lone Zr adatom on stepped Ru(0001) at the B step (triangular microfacet)
functional: transition-state theory on PBEsol
remark: the same calculation in r2SCAN+rVV10 missed its lab check on barriers
rate per path of hopping along the step's foot (25 °C): 4.5e+07 s⁻¹
rate per path of hopping along the step's foot (100 °C): 3.8e+08 s⁻¹
rate per path of hopping along the step's foot (250 °C): 4.4e+09 s⁻¹
rate per path of hopping along the step's foot (400 °C): 1.7e+10 s⁻¹